a Wulff-shaped particle of θ (C2/m) Al2O3, bare, from bulk and surface energies alone
functional: LDA on r2SCAN+rVV10 geometries
remark: the same calculation in r2SCAN+rVV10 missed its lab check
equivalent sphere diameter below which it is more stable than the α (corundum, R-3c) phase (at that phase's density): 2.3 nm